DFT results

| Compound | Space group | Case | Theory | Result |
|---|---|---|---|---|
| hexagonal Au3 Si2 Y1 | P6/mmm | - | LDA | DOS near EF (about ±0.2 eV) 0.407 states/eV per atom |
| trigonal C3 Hf1 Nb1 W1 | P3m1 | in the TiWNbC3 lattice | WC | DOS near EF (about ±0.2 eV) 0.330 states/eV per atom |
| hexagonal Ge1 Se1 | P6_3/mmc | (10-10)-plane biaxial strain: +1.2% | HSE06 | DOS near EF (about ±0.2 eV) 0.048 states/eV per atom; strain energy 2.173 meV atom⁻¹; average in-plane stress (tensile positive) 1.275 GPa |
| cubic Al1 Ni1 Ti6 | Pm-3 | (001)-plane biaxial strain: -0.5% | HSE06 | DOS near EF (about ±0.2 eV) 0.770 states/eV per atom; strain energy 0.503 meV atom⁻¹; average in-plane stress (tensile positive) -1.073 GPa |
| orthorhombic Ag1 Au2 Cu1 Sn2 | Immm | +1% uniaxial strain parallel to [100] | r²SCAN | DOS near EF (about ±0.2 eV) 0.315 states/eV per atom; strain energy 0.387 meV atom⁻¹; uniaxial stress σ (positive in tension) 0.630 GPa |
| TaNbV2Se6 | R3 | - | v2-sregTM | DOS near EF (about ±0.2 eV) 0.685 states/eV per atom; spin polarization near the Fermi level 6.50 %; maximum site-projected spin moment 1.785 Bohr magnetons |
| Fe2Co4Si3Ge | Pmm2 | - | TM | DOS near EF (about ±0.2 eV) 0.674 states/eV per atom; spin polarization near the Fermi level -15.41 %; maximum site-projected spin moment 2.083 Bohr magnetons |
| monoclinic S1 Se3 Te2 Ti1 Zr2 | Cm | - | OFR2 | DOS near EF (about ±0.2 eV) 0.224 states/eV per atom |